Cu [Fm-3m], interstitial-interstitial B–H complex, 108-site cell, pair separation 4.37 Å, no common host neighbours, B with 6 and H with 6 Cu neighbours by RPBE on rescaled r2SCAN geometries (remark: not checked against measurements; the lone B has another site of nearly the same energy) => binding energy of the complex (positive if association is favoured) 0.014 eV